First-principles data

formula & space group & case & theory & remark & A$_{iso}$(⁵⁷Fe) [MHz] & anisotropic ⁵⁷Fe hyperfine coupling constant b (A∥ = a + 2b) [MHz] \\
\hline
beta-Ga2O3 & C2/m & Fe on Ga's site next to Li on Ga's site, charge -1, spin 2, on the Ga site with 4 O at a mean 1.84 Å and the Ga site with 6 O at a mean 2.00 Å, about C1 symmetry, nucleus: Fe with 6 O at 1.70 to 2.12 Å, part of the defect and with the most spin & r2SCAN on HSE06 geometries & transition-metal guests' couplings missed their lab check; the orbital term is left out, and may be large & -15.2 & -4.43 \\